Computed values

crystal  space group  system  functional  remark  result
AuGaZr  P-6m2  (11-20) surface, 8.7 Å film  HISS  -  density of states within about 0.2 eV of the Fermi level 0.385 states/eV per atom
Cu2HfSc3  P4/mmm  (1 1 0) surface, 9.0 Å film  HSEsol+SOC  -  density of states within about 0.2 eV of the Fermi level 0.702 states/eV per atom
Au4Ca5Pd  -  (110)-oriented film, about 8 Å thick, with Li for the outermost Au  HSEsol  -  density of states within about 0.2 eV of the Fermi level 0.578 states/eV per atom
LaPdSi  P63/mmc  -  hybrid DFT (HSE06)  -  density of states within about 0.2 eV of the Fermi level 0.554 states/eV per atom
Hf4Rh3Ru  I4/mmm  -  r²SCAN+SOC  -  density of states within about 0.2 eV of the Fermi level 0.746 states/eV per atom
YSc2S3  P-3m1  (10-10) surface, 6.4 Å film  DFT (LDA)  -  density of states within about 0.2 eV of the Fermi level 0.849 states/eV per atom
In3Mg2Pd2  C2/m  (1 0 0) surface, 9.1 Å film  DFT (r2SCAN)  -  density of states within about 0.2 eV of the Fermi level 0.366 states/eV per atom
AlAu5Mg4  P4/mmm  (1 0 1) surface, 12.7 Å film  DFT (PBEsol)  doubtful  density of states within about 0.2 eV of the Fermi level 0.294 states/eV per atom
CCr3  Pnma  (0 0 1) surface, 8.9 Å film  r²SCAN+rVV10  -  density of states within about 0.2 eV of the Fermi level 0.723 states/eV per atom
Cu3Ni  P4/mmm  (1 1 0) surface, 5.3 Å film  hybrid DFT (HSE06)  -  density of states within about 0.2 eV of the Fermi level 0.355 states/eV per atom
Fe2V3  P4/mmm  (1 1 0) surface, 8.1 Å film  r²SCAN+rVV10  doubtful  density of states within about 0.2 eV of the Fermi level 0.887 states/eV per atom; spin polarisation near the Fermi level -10.83 %; largest spin moment on one atom 2.652 μB
MoTa2  C2/m  (1 0 0) surface, 4.0 Å film  hybrid DFT (HSE06)  doubtful  density of states within about 0.2 eV of the Fermi level 0.991 states/eV per atom
Rh2ZnGe  P4/mmm  -  HSEsol  -  density of states within about 0.2 eV of the Fermi level 0.292 states/eV per atom; mean Fermi velocity 5.512 10⁵ m/s
Mo2Ta3W3  Immm  -  DFT (r2SCAN)  -  density of states within about 0.2 eV of the Fermi level 0.462 states/eV per atom
Pd2SnTi  -  (100)-oriented film, about 8 Å thick ({110} on the underlying tetragonal axes), with Ni for the outermost Pd  DFT (PBEsol)  -  density of states within about 0.2 eV of the Fermi level 0.948 states/eV per atom; spin polarisation near the Fermi level 3.46 %; largest spin moment on one atom 0.928 μB
Ag2CuMg  I-4m2  (1 0 0) surface, 9.8 Å film  r²SCAN+rVV10  -  density of states within about 0.2 eV of the Fermi level 0.345 states/eV per atom